DFT results

Compound  Space group  Theory  Result
C12H12Br2CdN2  No. 15  r2SCAN+rVV10  occupation n_2p per C atom 2.8; occupied C 2p band centre relative to the VBM -4.80 eV; occupation n_4p per Br atom 5.7; occupied Br 4p band centre relative to the VBM -0.85 eV
Sr3Hf2VO9  No. 12  r2SCAN+U  occupation n_5d per Hf atom 1.8; occupied Hf 5d band centre relative to the VBM -4.35 eV; occupation n_3d per V atom 2.9; occupied V 3d band centre relative to the VBM -3.59 eV; occupation n_2p per O atom 5.1; occupied O 2p band centre relative to the VBM -3.29 eV
Pd3PtZn  No. 15  DFT (r2SCAN)  occupation n_4d per Pd atom 9.4; occupied Pd 4d band centre relative to EF -2.65 eV; occupation n_5d per Pt atom 9.1; occupied Pt 5d band centre relative to EF -2.88 eV; occupation n_3d per Zn atom 10; occupied Zn 3d band centre relative to EF -6.98 eV
Sr4Sb3  No. 220  r2SCAN+rVV10  occupation n_5s per Sb atom 1.8; occupied Sb 5s band centre relative to EF -7.94 eV; occupation n_5p per Sb atom 4.8; occupied Sb 5p band centre relative to EF -1.00 eV
BiCu3O4  No. 223  r2SCAN+U  occupation n_6s per Bi atom 1.8; occupied Bi 6s band centre relative to EF -9.61 eV; occupation n_6p per Bi atom 1.3; occupied Bi 6p band centre relative to EF -5.48 eV; occupation n_3d per Cu atom 9.4; occupied Cu 3d band centre relative to EF -4.07 eV
Li(O2)4  No. 166  r2SCAN+rVV10  occupation n_2p per O atom 3.9; occupied O 2p band centre relative to EF -6.19 eV
RhPdSn  Pnma  DFT (r2SCAN)  occupation n_4d per Rh atom 8.5; occupied Rh 4d band centre relative to EF -2.32 eV; occupation n_4d per Pd atom 9.3; occupied Pd 4d band centre relative to EF -3.07 eV; occupation n_5s per Sn atom 1.3; occupied Sn 5s band centre relative to EF -8.37 eV
CaOsBr6  No. 12  r2SCAN+rVV10  occupation n_5d per Os atom 6.3; occupied Os 5d band centre relative to the VBM -3.30 eV; occupation n_4p per Br atom 5.4; occupied Br 4p band centre relative to the VBM -2.66 eV
CaNi2CuGa4  No. 166  DFT (r2SCAN)  occupation n_4p per Ga atom 2.5; occupied Ga 4p band centre relative to EF -3.60 eV
Rh2AsTe  No. 99  r2SCAN+rVV10  occupation n_5s per Te atom 1.8; occupied Te 5s band centre relative to EF -12.40 eV; occupation n_5p per Te atom 3.9; occupied Te 5p band centre relative to EF -4.36 eV
Tl2Cd3F8  No. 12  DFT (r2SCAN)  occupation n_2p per F atom 5.7; occupied F 2p band centre relative to the VBM -2.63 eV
SrAu2Ge  No. 63  DFT (r2SCAN)  occupation n_5d per Au atom 9.7; occupied Au 5d band centre relative to EF -4.69 eV; occupation n_4s per Ge atom 1.7; occupied Ge 4s band centre relative to EF -8.48 eV; occupation n_4p per Ge atom 3.3; occupied Ge 4p band centre relative to EF -3.19 eV
Ba4NiTa10O30  No. 5  r2SCAN+U  occupation n_2p per O atom 5.0; occupied O 2p band centre relative to the VBM -2.51 eV
Fe6Pd5Au  Immm  DFT (r2SCAN)  occupation n_3d per Fe atom 6.5; occupied Fe 3d band centre relative to EF -3.18 eV; occupation n_4d per Pd atom 9.3; occupied Pd 4d band centre relative to EF -3.51 eV; occupation n_5d per Au atom 9.6; occupied Au 5d band centre relative to EF -5.42 eV
LaAuInGa2  No. 44  DFT (r2SCAN)  occupation n_5d per La atom 2.1; occupied La 5d band centre relative to EF -2.37 eV; occupation n_4f per La atom 0.2; occupied La 4f band centre relative to EF -1.58 eV; occupation n_5d per Au atom 9.5; occupied Au 5d band centre relative to EF -5.32 eV
Ca3PdAg8  R3m  DFT (r2SCAN)  occupation n_4d per Pd atom 9.7; occupied Pd 4d band centre relative to EF -1.95 eV; occupation n_4d per Ag atom 9.9; occupied Ag 4d band centre relative to EF -5.05 eV
CeRhGe  No. 62  DFT (r2SCAN)  occupation n_4s per Ge atom 1.3; occupied Ge 4s band centre relative to EF -9.11 eV; occupation n_4p per Ge atom 2.7; occupied Ge 4p band centre relative to EF -3.12 eV
Tl3CaCu2F9  No. 5  r2SCAN+U  occupation n_2p per F atom 5.7; occupied F 2p band centre relative to the VBM -2.79 eV
Ba6N3ClF2  No. 164  r2SCAN+rVV10  occupation n_2p per F atom 5.7; occupied F 2p band centre relative to the VBM -5.74 eV
LaNiCuSn2  P4/nmm  DFT (r2SCAN)  occupation n_5d per La atom 2.2; occupied La 5d band centre relative to EF -2.31 eV; occupation n_4f per La atom 0.2; occupied La 4f band centre relative to EF -1.65 eV; occupation n_3d per Ni atom 8.9; occupied Ni 3d band centre relative to EF -1.64 eV
ScCoRu2C  P4/mmm  DFT (r2SCAN)  occupation n_3d per Sc atom 1.8; occupied Sc 3d band centre relative to EF -2.39 eV; occupation n_3d per Co atom 7.6; occupied Co 3d band centre relative to EF -2.47 eV; occupation n_4d per Ru atom 7.2; occupied Ru 4d band centre relative to EF -2.57 eV
NaGaO2  No. 166  DFT (r2SCAN)  occupation n_4s per Ga atom 0.5; occupied Ga 4s band centre relative to the VBM -4.93 eV; occupation n_4p per Ga atom 0.8; occupied Ga 4p band centre relative to the VBM -2.90 eV; occupation n_2p per O atom 5.1; occupied O 2p band centre relative to the VBM -1.72 eV
K2TlUBr6  No. 12  r2SCAN+U  occupation n_5f per U atom 3.2; occupied U 5f band centre relative to the VBM -0.19 eV; occupation n_4p per Br atom 5.5; occupied Br 4p band centre relative to the VBM -3.36 eV
PdAu14As  No. 38  DFT (r2SCAN)  occupation n_4p per As atom 3.5; occupied As 4p band centre relative to EF -4.17 eV